DFT results

Formula & Case & Method & Remark & Orders of magnitude in uptake-rate ratio, oxidized Mo over SiO$_{2}$, at 150 °C \\
\hline
native molybdenum oxide, modeled as amorphous MoO$_{3}$ with 4.1 OH groups per nm², compared with amorphous SiO$_{2}$ with 4.1 OH groups per nm² & initial uptake of tricarbonyl(trimethylenemethane)ruthenium after the inhibitor 3-hexyne (100 Pa; a full layer wherever it stays), precursor at 10 Pa & transition-state theory on r2SCAN+rVV10 (no better than guessing on published processes) & this method missed its lab check on sticking probabilities; first steps on ideal surfaces, not a film's selectivity; one patch of a glass that a learned potential made; the reference surface relaxed to a lower form; the slab has a lower form; this approach missed its lab check on selectivity; uptake on oxidised Mo is rough & 2.5 \\